Al4Cu2Ti(11-20) slab [R3m], t_film = 4.2 Å
functional: DFT (r2SCAN)
average nearest-neighbour interatomic distance: 2.569 Å
geometric slab thickness excluding atomic radii: 2.854 Å
shortest interatomic distance: 2.348 Å

Cu2Ta(11-20) slab [P6/mmm], t_film = 6.3 Å
functional: hybrid DFT (HSE06)
remark: doubtful: it includes the strain energy of another functional's geometry
surface energy γ: 2.3 J m-2

GaAlIn6Se6S2 [P1]
functional: PET-MAD-S 1.6 (machine-learned potential)
remark: doubtful: it includes the strain energy of another functional's geometry
alloy formation enthalpy from the Cm parent compounds In3GaSe3S and In3AlSe3S: -0.626 meV/atom

Hf3Si2(101) slab [P4/mbm], t_film = 4.8 Å
functional: GAM
DOS within ~0.2 eV of E_F: 0.932 states/eV per atom

IrCuK2H6(11-20) slab [P-3m1], t_film = 8.4 Å
functional: DFT (r2SCAN)
surface energy γ: 0.4 J m-2

SnAg2CaS4(100) slab [I-42m], t_film = 6.1 Å
functional: optB88-vdW
calculated E_g (direct): 1.583 eV

Cu2SrB2O6 [I4/mcm]
functional: hybrid DFT (HSE06)
remark: not the ground state
calculated energy gap between occupied and unoccupied states: 3.357 eV
largest atomic spin magnetic moment: 0.735 Bohr magnetons

MoTaN(101) slab [P4/nmm], t_film = 5.7 Å
functional: DFT (PBEsol)
surface energy γ: 3.6 J m-2

Ta2Hf2S3Se5 [Pm], free-standing 2D crystal, 2-layer-thick film
functional: DFT-LDA
DOS within ~0.2 eV of E_F: 0.419 states/eV per atom

PbCoO6At [P312], neutral H interstitial (H_{i}), 27-atom supercell, elemental reference states
functional: hybrid DFT (HSE06)
remark: doubtful: it includes the strain energy of another functional's geometry
defect formation energy: 2.7 eV

TaCs2Br2I4(110) slab [C2/m], t_film = 6.4 Å
functional: DFT (PBEsol)
average nearest-neighbour interatomic distance: 2.896 Å
geometric slab thickness excluding atomic radii: 3.313 Å
shortest interatomic distance: 2.541 Å

Hf4Zr3Ti [Pmn21]
functional: HSE12
DOS within ~0.4 eV of E_F: 0.555 states/eV per atom